crystal  case  theory  remark  reaction energy per H for filling the vacancy from H<sub>2</sub> gas (negative = favorable), charge state 0 when empty and +1 when filled, Fermi level at the CBM [eV]  reaction energy per H for filling the vacancy from H<sub>2</sub> gas (negative = favorable), charge state +2 when empty and +1 when filled, Fermi level at the CBM [eV]
O vacancy occupied by a single H atom in amorphous In-Si-Zn-O (In:Si:Zn = 3:1:2)  mean over sites  DD-PBE0  a learned potential made the glass; not checked against measurements  0.16  -0.96
O vacancy holding one H in amorphous In-Nb oxide (In:Nb = 5:1)  mean over sites  HSE06 hybrid DFT  a learned potential made the glass; not checked against measurements  -0.18  -0.04